Calculated properties

Crystal	Space group	Functional	Remark	Alloy formation enthalpy from the Cm parent compounds InAl<sub>3</sub>Sb<sub>4</sub> and InAl<sub>3</sub>As<sub>4</sub> [meV per atom]
InAl<sub>3</sub>Sb<sub>3</sub>As	No. 1	LDA	doubtful: it includes the strain energy of another functional's geometry	17.48